First-principles data

- octahedral-to-trigonal-bipyramidal coordination change from singlet [Ga(OH)2(H2O)4]⁺ to singlet [Ga(OH)2(H2O)3]⁺ in water, water in the balanced reaction taken as liquid: LC-ωPBE-D3(BJ)/SMD//B3LYP-D4 with no outer waters (remark: not checked against measurements) change in standard Gibbs free energy at 25 °C -6.3 kJ mol⁻¹
- vapor-phase abstraction reaction of SiH3N(CH3)2 with hydrogen atoms producing SiH2N(CH3)2 and H2: CCSD(T)//ωB97X-D3(BJ) (remark: the same calculation in ωB97M-V missed its lab check on activation energies) Δ‡H at 298 K (doublet PES, referenced to separated reactants) 10.1 kJ mol⁻¹
- NiSi2, type-B ledge (close-packed, with a triangular microfacet as its riser) on the (111)-oriented surface, fluorite structure, unreconstructed, terrace ending in a whole Si-Ni-Si layer, one layer high, from the vicinal (110) surface with terraces 4.4 Å wide, third lowest-energy edge termination in PBEsol at midway chemical potentials, whose least coordinated atom is Si with 3 neighbours, with 1 more Si atom per period than the crystal and its terraces would have: r²SCAN+rVV10 on rescaled PBEsol geometries (remark: such dipoles came out smaller than the few measured ones) step dipole moment per repeat unit (positive when it reduces the work function) -0.202 D
- LiCu2Ge (space group Fm-3m), r2SCAN structure: LAK + Boltzmann transport with a constant relaxation time (remark: the same calculation in r2SCAN missed its lab check on Hall coefficients for a constant mean free path) weak-field ordinary Hall coefficient at 295 K 1.33 ×10⁻¹⁰ m³/C